Simulation summary

* ordered CsBr$_{0.75}$Cl$_{0.25}$ (Im$\bar{3}$m): GGA-PBEsol hole effective mass m$_{h}$* harmonically averaged over directions 1.031 m_e, Hill-averaged shear modulus G$_{H}$ 9.74 GPa, Hill-averaged Young's modulus 24.38 GPa, highest zone-center phonon frequency of the computed cell 86.81 1/cm, formation energy referenced to the Pm$\bar{3}$m phases of CsCl and CsBr 5.494 meV per atom, ν$_{VRH}$ 0.252